Pr2O2S in P-3m1, temperature: 300 | r2SCAN+rVV10 | lattice thermal conductivity in its best direction at 300 K by the Boltzmann equation in r2SCAN 17.73 W/(m K) | mean lattice thermal conductivity with one isotope of each element at 300 K by the Boltzmann equation in r2SCAN 15.94 W/(m K) | share of the heat-carrying phonons' scattering that is by four-phonon collisions at 300 K by the Boltzmann equation in r2SCAN 4.0 % | free path beyond which half of the heat is carried at 300 K by the Boltzmann equation in r2SCAN 80.7 nm | lattice thermal conductivity along a at 300 K by the Boltzmann equation in r2SCAN 17.73 W/(m K) | lattice thermal conductivity along b at 300 K by the Boltzmann equation in r2SCAN 17.73 W/(m K)
marcasite-type ruthenium ditelluride in No. 58, temperature: 300 | DFT (r2SCAN) | lattice thermal conductivity in its best direction at 300 K by the Boltzmann equation in r2SCAN 26.30 W/(m K) | mean lattice thermal conductivity with one isotope of each element at 300 K by the Boltzmann equation in r2SCAN 26.79 W/(m K) | share of the heat-carrying phonons' scattering that is by four-phonon collisions at 300 K by the Boltzmann equation in r2SCAN 4.2 % | free path beyond which half of the heat is carried at 300 K by the Boltzmann equation in r2SCAN 72.3 nm | lattice thermal conductivity along a at 300 K by the Boltzmann equation in r2SCAN 22.44 W/(m K) | lattice thermal conductivity along b at 300 K by the Boltzmann equation in r2SCAN 21.16 W/(m K)